Calculated properties

r²SCAN gives ScPdZnSi<sub>2</sub> in No. 119 an E<sub>form</sub> of -0.6 eV/atom.